Calculated properties

Q: What does r2SCAN meta-GGA give for a tin substitutional on aluminum (Sn(Al)) (site 2 of 3) in Al4Cu3PtLa2 in C222 (site fraction 1/12)?
A: The substitutional energy is -0.2 eV.

Task: estimate the r2SCAN+rVV10 result for PbCd3S4 in Pm-3m.
Answer: mass per unit volume 6.460 g cm⁻³, mean nearest-neighbour (NN) spacing 2.786 Å, lattice parameter along the a axis 5.571 Å, average distance d_avg from Pb to the 6 nearest atoms 2.786 Å and average distance d_avg from Cd to the 6 nearest atoms 2.786 Å

Task: estimate the r2SCAN meta-GGA result for a gallium substitutional on aluminum (Ga(Al)) in AlPdMgBa in R3m (site fraction 1/8).
Answer: DOS within ~0.4 eV of EF 0.674 states/eV per atom

Q: What does HSEsol give for a (110)-oriented surface of Zn2Ag8Sc in C2/m (11.9 Å slab)?
A: The DOS within ~0.2 eV of EF is 0.332 states/eV per atom.

Q: What does PET-OMat-S (machine-learned potential) give for EuBa3H4Cl4 in I4mm?
A: The compression modulus is 32 GPa.

Task: estimate the v2-sregTM result for a neutral vacant aluminum site (Vac(Al)) in AlSc2Si2 in Immm (simulation box of 40 atoms).
Answer: DOS within ~0.4 eV of EF 0.500 states/eV per atom

Task: estimate the rev-vdW-DF2 result for CuCo in R-3m.
Answer: DOS within ~0.2 eV of EF 0.669 states/eV per atom, mean Fermi speed 4.124 10⁵ m/s, spin polarization near the Fermi level -51.47 % and maximum atom-resolved spin moment 1.551 μ_B

Task: estimate the HSE06 hybrid DFT result for HgCdZnO3 in C2/m.
Answer: average volume per atom 13 Å³ per atom

Task: estimate the r2SCAN meta-GGA result for a neutral Cu-on-Ni antisite in NiCu2Si in I-4m2 (32-atom cell).
Answer: average outward displacement of the defect's nearest neighbors 0.015 Å and maximum change in position of a host atom 0.059 Å

Task: estimate the r2SCAN meta-GGA result for RuNb3 in Cmcm.
Answer: lattice parameter along the a axis 6.453 Å, unit-cell parameter b 9.084 Å, c 4.558 Å, mass per unit volume 9.441 g cm⁻³, mean nearest-neighbour (NN) spacing 2.779 Å and minimum interatomic distance 2.778 Å

Q: What does PET-OMat-S (machine-learned potential) give for Ni2PdCo in I-4m2?
A: The lowest ω_opt(Γ) (< 0 if imaginary) is 156.1 cm-1.

Task: estimate the TPSS result for neutral antisite aluminum on the indium sublattice (Al(In)) in AlGaIn2N4 in P-42m (32-atom supercell, referenced to the pure elements) (remark: doubtful: it includes the strain energy of another functional's geometry).
Answer: formation energy -3.2 eV

Task: estimate the r2SCAN+D3(BJ)-ATM result for a silicon substitutional on silver (Si(Ag)) in chalcopyrite silver indium sulfide in I-42d (site fraction 1/10) (remark: doubtful: it includes the strain energy of another functional's geometry).
Answer: substitutional energy 2.6 eV

Task: estimate the GGA-PBEsol result for Zr4NiP in P4/mcc.
Answer: computed band gap Eg 0.0 eV

Task: estimate the HSE06+D3 result for AlSCl in P3m1.
Answer: computed band gap Eg 5.0 eV

Q: What does BEEF-vdW give for Fe6SiGe2 in P-62m (remark: doubtful: it includes the strain energy of another functional's geometry)?
A: The ΔEf is -0.1 eV/atom.

Q: What does r2SCAN meta-GGA give for Al2GaSb3 in Cc?
A: The lattice parameter along the a axis is 7.548 Å, the unit-cell parameter b is 13.07 Å, the c is 7.548 Å and the conventional unit cell angle β is 109.5 degrees.

Task: estimate the r2SCAN+rVV10 result for an indium substitutional on niobium (In(Nb)) in a sheet of niobium ditelluride (site fraction 1/12).
Answer: vacuum work function 5.2 eV

Q: What does HSE06 hybrid DFT give for a (110)-oriented surface of L-Mg2NF (5.9 Å slab)?
A: The surface energy γ is 2.1 J/m2.

Task: estimate the r2SCAN meta-GGA result for a palladium substitutional on germanium (Pd(Ge)) in Fe13Ge3 in Pm-3m (site fraction 1/6).
Answer: substitutional energy 0.2 eV

Task: estimate the r2SCAN meta-GGA result for a neutral vacant molybdenum site (Va(Mo)) (site 3 of 3) in Mo5W5V2 in C2/m (simulation box of 36 atoms).
Answer: average outward displacement of the defect's nearest neighbors -0.022 Å and maximum change in position of a host atom 0.042 Å

Q: What does r2SCAN meta-GGA give for Si substituting for Sb in Ca3SbBr3 in Pm-3m (1 in 4)?
A: The substitutional energy is 2.8 eV.

Q: What does GGA-PBEsol give for CuPt4La2Si3 in C222?
A: The DOS within ~0.4 eV of EF is 0.542 states/eV per atom.

Task: estimate the PBEsol+SOC result for EuSnF7 in P21.
Answer: net spin moment 0.7 μB per atom